DFT results

| Formula | Space group | System | Functional | Remark | Formation energy [eV] |
|---|---|---|---|---|---|
| nickel hydride (Ni2H) | P-3m1, No. 164 | neutral missing hydrogen atom, 27-atom cell, Ni-rich growth conditions | HSE | doubtful: it includes the strain energy of another functional's geometry | -2.13 |
| Mg14NiSn | Amm2 | neutral Mg vacancy (site 4 of 7), 32-atom cell, from the pure elements | HSE | doubtful: it includes the strain energy of another functional's geometry | 0.71 |
| Pd4AuIn3 | P4/mmm | neutral Au-on-In antisite (site 2 of 3), 32-atom cell, from the pure elements | rMS-RPBEl | doubtful: it includes the strain energy of another functional's geometry | 0.75 |
| intermetallic NbMn2 | P6_3/mmc, No. 194 | neutral missing niobium atom, 36-atom cell, Nb-rich growth conditions | GGA-PBEsol | - | 3.39 |
| Al6InP4As3 | R3m, No. 160 | neutral missing phosphorus atom (site 1 of 4), 42-site supercell, all Δμ = 0 relative to the elemental phases | N12 | doubtful: it includes the strain energy of another functional's geometry | 4.49 |
| intermetallic TiRu3Al2 | P4/mmm, No. 123 | neutral ruthenium antisite on the aluminum site, 24-site supercell, all Δμ = 0 relative to the elemental phases | r²SCAN | doubtful | 2.24 |
| Zr4InGeN2 | P-6m2 | neutral N interstitial, 32-atom cell, from the pure elements | GGA-PBEsol | - | 0.19 |
| intermetallic Fe2CoPt2Ni3 | P4mm, No. 99 | neutral missing iron atom (next to 8 Ni and 4 Pt), 32-site supercell, all Δμ = 0 relative to the elemental phases | r²SCAN+rVV10 | doubtful: it includes the strain energy of another functional's geometry | 2.14 |